{"formula": "ZrNbN2", "sg": "P4/mmm", "xc": "WC", "density of states within about 0.4 eV of the Fermi level [states/eV per atom]": 0.448}